With scalar-relativistic r2SCAN, we obtain for an isolated pair of neutral Ga and As atoms (lowest electronic state found, the interaction energy over the bare nuclei's repulsion) (remark: not checked against measurements) a screening function (1.2 Å apart) of 0.00323, a screening function (1.3 Å apart) of 0.00218, a screening function (1.4 Å apart) of 0.00144, a screening function (1.5 Å apart) of 0.000910, a screening function (1.6 Å apart) of 0.000528 and a screening function (1.8 Å apart) of 7.54e-05.

With optB88-vdW//r2SCAN+rVV10, we obtain for the reaction PH2(tBu) → C4H10P* + H* (by P-H scission, with the H going to the surface's O, opening one of the surface's Si-O bonds; PH2(tBu) = (tert-butyl)phosphine) on methylated a-SiO₂ representing SiOCH, with surface densities of 2.8 nm⁻² for Si-CH₃ and 1.4 nm⁻² for OH (1.45 nm² cell) (remark: not checked against measurements; one patch of a glass that a learned potential made; the slab may have a lower form) a reaction energy (from the separated reactants to the adsorbed products) of 1.40 eV.